Simulation summary

β-Si₃N₄(0001) (6.0 NH₂/nm², 6.0 NH/nm²), C atom (in C4H12N2Sb; bonded to 3 H and N; one of 4 alike) of the adsorbed product of the step N-H* + Sb(NMe2)3 → N-Sb(NMe2)2* + HNMe2, adsorbate coverage of 0.67 per nm² by PBEsol ΔSCF on r²SCAN+rVV10 geometries (remark: not checked against measurements; the product may have lower forms; less sure, as electrons probably drifted into a level that the hole pulls down) → core-level C 1s binding-energy shift (relative to C bonded to 3 H and N in gaseous Sb(NMe2)3) -1.17 eV
bare GaN(10-10), C atom (bonded to 3 H and C) of intact adsorbed EtSH, coverage 1.01 per nm² by r²SCAN ΔSCF on r²SCAN+rVV10 geometries (remark: not checked against measurements; at best metastable, as a reacted form is lower) → C 1s XPS chemical shift from C bound to 3 H and one C in gas-phase CH3CH2SH -0.37 eV, initial-state part of the C 1s shift (relative to C bonded to 3 H and C in gaseous EtSH) 0.87 eV, final-state (screening) part of the C 1s shift (relative to C bonded to 3 H and C in gaseous EtSH) -1.24 eV
bare Mo(110), C atom (in C2H6N; bonded to 3 H and N; one of 4 alike) of the adsorbed product of the step Ti(NMe2)3* → Ti(NMe2)2* + NMe2* (earlier: Ti(NMe2)4 dissociates at its bond to NMe2), coverage 0.89 per nm² by RPBE ΔSCF on r²SCAN+rVV10 geometries (remark: not checked against measurements; the product may have lower forms) → core-level C 1s binding-energy shift (relative to C bonded to 3 H and N in gaseous Ti(NMe2)4, a mean over 8 such atoms, after adding the adsorbate-free surface's work function) -0.85 eV
OH-terminated m-ZrO₂(-111) (4.5 bridging OH nm⁻²), C atom (in C16H41HfN4; bonded to 2 H, N and C; one of 8 alike) of reacted Hf(NEt2)4 (turned into C16H41HfN4 (with H from the slab, on O)), adsorbate coverage of 0.56 per nm² by HSE06 ΔSCF on r²SCAN+rVV10 geometries (remark: not checked against measurements; other products may be lower) → core-level C 1s binding-energy shift (relative to C bonded to 2 H, N and C in gaseous Hf(NEt2)4, a mean over 8 such atoms) -0.39 eV
0.25 ML O(fcc)/Pt(111)-(2×2), C atom (in CO; bonded to O, and to Pt of the surface) of the adsorbed product of the step Ru(dmbd)(CO)3 → Ru(dmbd)(CO)2* + CO* (dmbd = 2,3-dimethylbutadiene), adsorbate coverage of 0.94 per nm² by PBEsol ΔSCF on r²SCAN+rVV10 geometries (remark: not checked against measurements; the program warned about the relaxation's electronic state; the product may have lower forms) → C 1s CLS with the bare-surface work function added, vs. gaseous Ru(dmbd)(CO)₃ (C site bonded to O and Ru) -0.49 eV
surface-hydroxylated (0001) α-Al₂O₃ (areal density of bridging OH = 15.3 nm⁻²), C atom (bonded to 3 H and O; one of 4 alike) of intact adsorbed Zr(OMe)4, adsorbate coverage of 0.73 per nm² by HSE06 ΔSCF on r²SCAN+rVV10 geometries (remark: not checked against measurements) → core-level C 1s binding-energy shift (relative to C bonded to 3 H and O in gaseous Zr(OMe)4) -1.82 eV
(101) face of alpha-cristobalite SiO₂ carrying 4.9 hydroxyls per square nanometre as single silanols, C atom (in C8H21HfN2S; bonded to 2 H, N and C; one of 4 alike) of the adsorbed product of the step O-Hf(NEt2)3* + H2S → O-Hf(NEt2)2(SH)* + HNEt2 (earlier: Hf(NEt2)4 binds at O-H and loses NEt2 as HNEt2), adsorbate coverage of 0.61 per nm² by HSE06 ΔSCF on r²SCAN+rVV10 geometries (remark: not checked against measurements; the product may have lower forms) → core-level C 1s binding-energy shift (relative to C bonded to 2 H, N and C in gaseous Hf(NEt2)4, a mean over 8 such atoms) -0.19 eV
nitrided SiO₂ on the (0001) and (000-1) faces of 4H-SiC, C atom (bonded to 4 Si at 1.78 to 1.87 Å; 2.7 Å from the defect's centre; 1.6 Å into the 4H-SiC from the interface at the Si face (0001) of 4H-SiC) at interstitial H (charge +1; 1.1 Å into the amorphous SiO2 from the interface at the Si face (0001) of 4H-SiC) in a stack by r²SCAN ΔSCF on HSE06 geometries (remark: atoms' shifts narrowly missed their lab check; one small model of the interface) → C 1s BE shift vs. the same atom without the defect 1.58 eV
clean (100) surface of MgO, C atom (bonded to 3 H and Si; one of 3 alike) of intact adsorbed SiMe3(NMe2), adsorbate coverage of 0.71 per nm² by HSE06 ΔSCF on r²SCAN+rVV10 geometries (remark: not checked against measurements) → C 1s CLS (reference: C bonded to 3 H and 1 Si in gaseous TMSDMA) -0.46 eV
OH-terminated anatase TiO₂(001) (4.7 terminal OH nm⁻²), C atom (in C4H10AlO; bonded to 3 H and C; one of 2 alike) of the adsorbed product of the step O-H* + AlMe2(OiPr) → O-AlMe(OiPr)* + CH4, adsorbate coverage of 0.78 per nm² by r²SCAN ΔSCF on r²SCAN+rVV10 geometries (remark: not checked against measurements; the real surface's full reconstruction is left out; the product may have lower forms) → shift in carbon 1s binding energy from that of carbon bonded to 3 H and one C in gaseous dimethylaluminium isopropoxide -0.35 eV, initial-state part of the C 1s shift (relative to C bonded to 3 H and C in gaseous AlMe2(OiPr)) 0.52 eV, final-state effect on the C 1s binding-energy shift with respect to C bonded to 3 H and C in gaseous dimethylaluminum isopropoxide -0.87 eV
OH-terminated m-HfO₂(001) (7.6 bridging OH nm⁻²), C atom (bonded to 3 H and N; one of 2 alike) of intact adsorbed HNMe2, adsorbate coverage of 0.95 per nm² by HSE06 ΔSCF on r²SCAN+rVV10 geometries (remark: not checked against measurements) → core-level C 1s binding-energy shift relative to C bonded to 3 H and N in gaseous HNMe2 -0.77 eV
adsorbate-free Ru (0001) facet, C atom (in C14H17Ru; bonded to H, 2 C and Ru, and to 2 Ru of the surface) of the adsorbed product of the step Ru(EtCp)2 → C14H17Ru* + H* (Ru(EtCp)2 dissociates at a C-H bond of an ethyl's CH3), adsorbate coverage of 0.99 per nm² by r²SCAN ΔSCF on r²SCAN+rVV10 geometries (remark: not checked against measurements; the product may have lower forms) → core-level C 1s binding-energy shift (relative to C bonded to H, 2 C and Ru in gaseous Ru(EtCp)2, the lower in binding energy of 2 such, after adding the adsorbate-free surface's work function) 0.73 eV, initial-state part of the C 1s shift (relative to C bonded to H, 2 C and Ru in gaseous Ru(EtCp)2, the lower in binding energy of 2 such, after adding the adsorbate-free surface's work function) 3.03 eV, final-state (screening) part of the C 1s shift (relative to C bonded to H, 2 C and Ru in gaseous Ru(EtCp)2, the lower in binding energy of 2 such, after adding the adsorbate-free surface's work function) -2.30 eV
bare C54-TiSi2(001), C atom (bonded to 2 H and 2 C; one of 2 alike) of intact adsorbed BuSH, coverage 0.64 per nm² by r²SCAN ΔSCF on r²SCAN+rVV10 geometries (remark: not checked against measurements; the thin slab distorts; the surface is metastable, as it has a lower form; the hole is probably overscreened in this small cell) → core-level C 1s binding-energy shift (relative to C bonded to 2 H and 2 C in gaseous BuSH, the lower in binding energy of 2 such, after adding the adsorbate-free surface's work function) -1.11 eV, initial-state part of the C 1s shift (relative to C bonded to 2 H and 2 C in gaseous BuSH, the lower in binding energy of 2 such, after adding the adsorbate-free surface's work function) 0.82 eV, final-state (screening) part of the C 1s shift (relative to C bonded to 2 H and 2 C in gaseous BuSH, the lower in binding energy of 2 such, after adding the adsorbate-free surface's work function) -1.93 eV
hydroxylated wurtzite ZnO(10-10), with 3.0 terminal OH, 3.0 bridging OH and 3.0 H2O per nm², C atom (in C5H5Mg; bonded to H, 2 C and Mg; one of 5 alike) of the adsorbed product of the step O-H* + MgCp2 → O-Mg(C5H5)* + CpH, coverage 0.75 per nm² by PBEsol ΔSCF on r²SCAN+rVV10 geometries (remark: not checked against measurements; the product may have lower forms) → C 1s core-level shift (CLS) referenced to the C atom with H, 2 C and Mg neighbors in an isolated MgCp2 molecule -1.77 eV
bare θ-TaN(0001), ending in Ta, C atom (in C4H12NSi; bonded to 3 H and N; C-N 1.46 Å) of reacted SiMe2(NMe2)2 (split into C4H12NSi (on Ta) and C2H6N (on Ta)), coverage 1.12 per nm² by RPBE ΔSCF on r²SCAN+rVV10 geometries (remark: not checked against measurements; the surface is metastable, as it has a lower form; other products may be lower) → vacuum-referenced C 1s binding-energy shift (work function of the adsorbate-free surface added) vs. gas-phase SiMe2(NMe2)2 (C bonded to 3 H and N) -0.35 eV
adsorbate-free Cu (111) facet, C atom (in CH3Cd; bonded to 3 H and Cd) of reacted CdMe2 (split into CH3Cd (on Cu) and CH3 (on Cu)), adsorbate coverage of 1.14 per nm² by PBEsol ΔSCF on r²SCAN+rVV10 geometries (remark: not checked against measurements; other products may be lower; the hole is probably overscreened in this small cell; a charge-transfer final state, so the main line may lie higher) → core-level C 1s binding-energy shift (relative to C bonded to 3 H and Cd in gaseous CdMe2, after adding the adsorbate-free surface's work function) -1.37 eV
hydroxylated β-Ga2O3(010), with 5.8 terminal OH and 5.8 bridging OH per nm², C atom (in C4H10GaO3; bonded to 3 H and C) of the adsorbed product of the step O-GaEt2* + O3 → O-GaEt(CH2CH2-OOOH)* (earlier: GaEt3 binds at O-H and loses Et as C2H6), coverage 0.73 per nm² by PBEsol ΔSCF on r²SCAN+rVV10 geometries (remark: not checked against measurements; the product may have lower forms) → C 1s CLS (zero at C attached to 3 H and C in gas-phase Et3Ga) -0.80 eV
wurtzite AlN, carbon–hafnium defect pair (C_{N}–Hf_{Al}), charge 0, atom: C with 3 Al at 1.92 Å and 1 Hf at 2.03 Å, part of the defect by r²SCAN ΔSCF (remark: such values missed their lab check) → C 1s binding energy minus that of carbon substituting for nitrogen in charge state -1 0.99 eV, C 1s BE shift due to initial-state effects, relative to the C-on-N defect at q = -1 1.11 eV, final-state contribution to the C 1s core-level shift relative to C on the N site in charge state -1 -0.12 eV
amorphous InGaZnO4 with 6.9 OH per nm², C atom (in C7H11NZr; bonded to 3 H and N; one of 2 alike) of the adsorbed product of the step O-H* + O-Zr(C5H5)(NMe2)2* → (O)2Zr(C5H5)(NMe2)* + HNMe2 (earlier: ZrCp(NMe2)3 binds at O-H and loses NMe2 as HNMe2), coverage 0.86 per nm² by PBEsol ΔSCF on r²SCAN+rVV10 geometries (remark: not checked against measurements; one small patch, and a learned potential made the glass; the surface is metastable, as it has a lower form; the product may have lower forms) → C 1s BE shift vs. C bonded to 3 H and N in ZrCp(NMe2)3(g) -0.12 eV